Computed values

compound	case	functional	remark	result
near-interface V_Si in the Si(001)/SiO₂ system, interface model 3	3.3 Å into the Si from interface 2, Si coordination 4	r²SCAN	one site in one model; a metastable level in HSE06; a nearby site is lower; a lower state of another sort isn't counted; the defect moves or rebonds away from this site; includes a wider rearrangement of the stack; the same calculation in HSE06 missed its lab check	(0/-2) charge transition level above the Si VBM 0.63 eV; (-1/-2) charge transition level above the Si VBM 0.40 eV
O vacancy near the interface of HfO₂/SiO₂ on the (110) surface of Si	amorphous HfO₂ side of the first SiO₂/HfO₂ boundary, interface 2, depth 3.5 Å, site coordinated to 3 Hf	r²SCAN	one site in one model; one charge is only metastable; the glass itself may hold the carrier; the defect moves or rebonds away from this site; a nearby site is lower; a lower state of another sort isn't counted; the same calculation in HSE06 missed its lab check	(+1/0) charge transition level above the Si VBM 1.75 eV